iPrOH adsorbed on bare Si0.5Ge0.5(100), with buckled dimers (p(2×2)), coverage 0.82 per nm², intact by r2SCAN+rVV10 (remark: one random arrangement of the alloy) -> shortest bond from adsorbate O to surface Si 1.89 Å, largest change in C-O bond length on adsorption 0.081 Å, largest change in C-C bond length on adsorption -0.016 Å, largest change in O-H bond length on adsorption 0.014 Å